First-principles data

According to r²SCAN+rVV10, a single Mo adatom on Cu(111) with Zn in a quarter of its top layer (remark: the added element's arrangement is assumed) has a nearest Cu neighbor distance in the transition-state geometry of the most favorable hop of 2.47 Å, a vertical distance above the clean surface's outermost atom at the saddle of the minimum-barrier hop of 1.97 Å, a q$_{Bader}$(TS), lowest-barrier hop of 0.38 e and an absolute Hirshfeld spin moment of the adatom at the saddle point of the easiest hop of 4.19 μ_B. At the r²SCAN+rVV10 level, a freestanding (100)-oriented HfO$_{2}$ thin film 6 cation layers thick, cut from the ferroelectric orthorhombic Pca2_1 phase (polar axis c, at +3% biaxial strain, bare) (remark: not checked against measurements; it may have no barrier to the lower form; only metastable) shows a mean cation q$_{Bader}$ (cation layer 1 from the surface, two-face average) of 2.59 e, a mean cation q$_{Bader}$ (cation layer 2 from the surface, two-face average) of 2.64 e and a mean cation q$_{Bader}$ (cation layer 3 from the surface, two-face average) of 2.67 e. According to r²SCAN+rVV10//rev-vdW-DF2, RuO$_{3}$_ads → RuO$_{2}$_ads + O_ads on aluminum-terminated RuAl(100) (remark: the same calculation in rev-vdW-DF2 missed its lab check) has an E$_{a}$ from the adsorbed reactant of 0.31 eV and a transition-state level on the energy profile, with the gas-phase reactant as zero of -6.59 eV. According to r²SCAN, a free-standing 0.84 nm thick (001) film of NiSi in Pnma (12 atomic layers, both faces Si-terminated and cut 0.59 Å above the next Ni layer, with 5.9 Cl atoms/nm² adsorbed in an ordered layer on the top face, 300 K, current along [010], by projection on atomic spheres) has a fraction of the ballistic conductance carried by layer 6 from the top (Ni) of 12.4 %, a fraction of the ballistic conductance carried by layer 7 from the top (Ni) of 12.2 %, a fraction of the ballistic conductance carried by layer 8 from the top (Si) of 3.2 %, a fraction of the ballistic conductance carried by layer 9 from the top (Si) of 2.9 %, a fraction of the ballistic conductance carried by layer 10 from the top (Ni) of 12.0 % and a fraction of the ballistic conductance carried by layer 11 from the top (Ni) of 15.0 %. According to LAK, orthorhombic iridium monosilicide (r2SCAN structure, axes b < a < c) (remark: the lattice has imaginary phonons at 295 K in one or more functionals) has a v$_{F}$ (Fermi-surface average) of 5.03 ×10⁵ m/s. At the rev-vdW-DF2//r²SCAN+rVV10 level, the reaction I* + H* → HI(g) (recombinative desorption) at the two atoms of one dimer (Ge-I and Ge-H) on clean Si(001)-(2×1) apart from the reaction site (2.36 nm² cell) (remark: not checked against measurements) shows a ΔE to the non-interacting products (reaction energy) of 1.98 eV, a reaction energy to the adsorbed products, before desorption of 1.45 eV and a ΔE$_{des}$ of the gaseous product of 0.53 eV. According to RPBE//rev-vdW-DF2, the decomposition of CH$_{3}$C(C)C(C)CH$_{3}$* into 2 CH$_{3}$CC* over the Ru/Si-terminated (110) surface of RuSi in the CsCl structure (remark: not checked against measurements) has a reaction energy at infinite separation of the adsorbed species of 0.78 eV. According to rev-vdW-DF2, HCN adsorbed on Si-terminated hexagonal MoSi2(10-11) (remark: this method missed its lab check) has an adsorption energy (negative values indicate binding) of -2.09 eV and a ΔE$_{f}$ (vs. CH$_{4}$(g), NH$_{3}$(g), H$_{2}$(g)) of 1.12 eV. According to r²SCAN+rVV10, the reaction HfCp(NMe2)3 → C11H22HfN3* + H* (by C-H scission; HfCp(NMe2)3 = (cyclopentadienyl)tris(dimethylamido)hafnium) at a full inhibitor layer of hexafluoroacetylacetone (enol) (bound by Hhfac → C5HO2F6* + ½ H2; 2.5 per nm²) on clean (0001) facet of Ru (1.57 nm² cell) (remark: an unconfirmed saddle; the inhibitors move aside, over an unknown barrier) has a r‡(C–H) for the reacting atoms of 1.59 Å, a r‡(H–Ru) for the reacting atoms of 1.80 Å and a r‡(C–Ru) for the reacting atoms of 3.27 Å. According to HSE06, substitutional iron on the aluminum site in alpha-aluminum(III) oxide (remark: this method missed its lab check) has a highest stable charge state of 2 e and a lowest thermodynamically stable charge state of -2 e. According to LAK on r²SCAN geometries, an O atom (bonded to 3 In; 2.90 Å from the defect) at an O vacancy (charge +2; the missing O was bonded to 1 In, 1 Ga and 1 Zn; nearest metals Zn at 2.2 Å, In at 2.2 Å, Ga at 2.3 Å, Zn at 3.3 Å and In at 3.4 Å) in a-In–Ga–Zn–O with cation ratio In:Ga:Zn = 4:2:3 (remark: such values missed their lab check; a learned potential made the glass; the sign means little, as η is near 1) has an oxygen-17 quadrupolar coupling C_Q of 4.54 MHz. According to RPBE on r²SCAN geometries, gold diffusion by exchange with a vacancy in tungsten silicide in I4/mmm, No. 139 (on Si's site, paired with a vacancy of Si, rich limits set by the pure elements or spontaneous vacancies, ignoring other compounds) (remark: the same calculation in r2SCAN missed its lab check; may not be converged with the cell's size; diffusion in real samples may be far faster) has a W-rich activation energy for diffusion via equilibrium vacancies of 2.13 eV and a Si-rich activation energy for diffusion via equilibrium vacancies of 2.58 eV. According to transition-state theory with Eckart tunneling on r²SCAN-D4//ωB97X-D3(BJ), the gas-phase abstraction SiH4 + H → SiH3 + H2 has a common logarithm of the high-pressure limiting rate coefficient in cm³ molecule⁻¹ s⁻¹ at 100 °C of -9.0, a common logarithm of the high-pressure limiting rate coefficient in cm³ molecule⁻¹ s⁻¹ at 200 °C of -9.1, a common logarithm of the high-pressure limiting rate coefficient in cm³ molecule⁻¹ s⁻¹ at 300 °C of -9.2 and a common logarithm of the high-pressure limiting rate coefficient in cm³ molecule⁻¹ s⁻¹ at 400 °C of -9.2. According to r²SCAN+rVV10//rev-vdW-DF2, the step in which adsorbed CH$_{2}$NC(CH$_{3}$)NC and adsorbed O react to give adsorbed CHNC(CH$_{3}$)NC and adsorbed OH on Co(0001) (remark: the same calculation in rev-vdW-DF2 missed its lab check; its magnetic state may differ from rev-vdW-DF2's) has an E$_{act}$ vs. separately adsorbed reactants of 1.00 eV. According to ωB97X-D3(BJ), gaseous MoMe6 (name: hexamethylmolybdenum) has a zero-point vibrational energy of 5.978 eV. According to r²SCAN-D4//ωB97X-D3(BJ), the gas-phase dissociative electron attachment e⁻ + MoO2Cl2(NHMe2) → MoO2Cl2⁻ + HNMe2 (remark: not checked against measurements) has a thermodynamic threshold energy at 0 K of -1.49 eV.